Computed values

r2SCAN predicts that monoclinic Zn2Cd2Se3Te (C2) has a conduction-band effective mass of 0.10 m_e.
HSE06 gives rhombohedral SnPb4STe4 (R3m) a conduction-band effective mass of 0.14 m_e.
HISS gives monoclinic Ag4Tl2KRbTe4 (C2/m) a conduction-band effective mass of 0.13 m_e.
r²SCAN+D3(BJ)-ATM gives tetragonal magnesium cadmium zinc sulfide MgCdZn2S4 (I-42m) a conduction-band effective mass of 0.21 m_e.
PBEsol gives tetragonal strontium indium aluminum telluride SrInAlTe4 (P4/nbm) a conduction-band effective mass of 0.20 m_e.
r2SCAN gives monoclinic TlRbTeSe4 (Cm) a conduction-band effective mass of 0.33 m_e.
vdW-DF2 predicts that monoclinic magnesium lead mercury telluride MgPb2HgTe4 (Pm) (remark: doubtful) has a conduction-band effective mass of 0.18 m_e.
r2SCAN gives Fr2NbSeCl5 (I4mm) a conduction-band effective mass of 2.44 m_e.
vdW-DF-C09 predicts that orthorhombic Zn4CdS3Te2 (Imm2) has a conduction-band effective mass of 0.11 m_e.
r2SCAN predicts that rhombohedral Mg4BeS3Te2 (R3m) has a conduction-band effective mass of 0.27 m_e.
LDA gives hexagonal MgGeSe2 (P6_3mc) a conduction-band effective mass of 0.32 m_e.
PBEsol gives orthorhombic scandium molybdenum nitride ScMoN3 (Ama2) a conduction-band effective mass of 1.00 m_e.
r2SCAN predicts that tetragonal copper zinc aluminum sulfide CuZn2AlS4 (I-4) has a conduction-band effective mass of 0.22 m_e.
PBEsol gives orthorhombic ZnPb3STe3 (Amm2) a conduction-band effective mass of 0.18 m_e.
PBEsol predicts that tetragonal barium gold indium oxide Ba2AuInO4 (P4/mmm) has a conduction-band effective mass of 0.28 m_e.
r2SCAN gives cubic intermetallic LiHfRhSn (F-43m) a conduction-band effective mass of 2.36 m_e.
MGGAC predicts that NaRbTeSe (P3m1) has a conduction-band effective mass of 0.23 m_e.
HSE06 predicts that tetragonal cesium calcium antimonide CsCaSb (P4/nmm) has a conduction-band effective mass of 0.22 m_e.
vdW-DF-C09 predicts that Cd5ZnSe2Te4 (P3m1) has a conduction-band effective mass of 0.05 m_e.
PBEsol gives rhombohedral Ca3SeO6 (R-3) a conduction-band effective mass of 0.68 m_e.
HISS+SOC predicts that monoclinic In5AsSb4 (Cm) has a conduction-band effective mass of 0.03 m_e.
r2SCAN gives orthorhombic scandium yttrium nitride ScYN2 (Pmmn) (remark: doubtful) a conduction-band effective mass of 0.22 m_e.
r2SCAN predicts that tetragonal GaB4As4Sb (I-4) has a conduction-band effective mass of 0.30 m_e.
r2SCAN predicts that rhombohedral cadmium magnesium oxide CdMg3O4 (R-3m) has a conduction-band effective mass of 0.40 m_e.